First-principles data

Calculations on LiMg2InO4 (I4/mmm) with r²SCAN+rVV10 yield a shear modulus μ of 105 GPa and an E-modulus of 256 GPa.
Calculations on GdPaO₄ (gadolinium protactinium oxide) (I4₁/amd, no. 141) with r²SCAN yield a formation energy from the elements of -3.97 eV per atom.
With LDA against the same mixture relaxed again, we obtain for Sc₆Hf₂WC₈ (scandium hafnium tungsten carbide) (P-31m, no. 162) (compare: mixture) an energy above the competing phase assemblage in the local-density approximation of 48 meV atom⁻¹.
Calculations on Si₂(CN₂)N₂ (P4₂/m, no. 84) with r²SCAN yield a volume per atom of 18.4 Å3/atom.
Calculations on the (0001) facet of Ti₂Cd₂B₃ (titanium cadmium boride) (P-3m1, no. 164) with r²SCAN (remark: on (0001), next to Cd) yield a DFT-r2SCAN energy of side-by-side H₂ dissociation products of 1.12 eV.
Calculations on interstitial H in Cu₂AlSi₂As₃Se₂ (Imm2, no. 44) with r²SCAN, against HSE06's band edges yield a formation energy of interstitial H⁺ with the Fermi level at the valence band maximum of 1.56 eV.
Calculations on LuTi₃₀C₃₁ (lutetium titanium carbide) (R-3, no. 148) with r²SCAN yield a volume per atom of 10.2 Å3/atom.
Calculations on SbO(SO₄)F (P2₁/c, no. 14) with r²SCAN+rVV10 yield a bulk modulus of 69 GPa.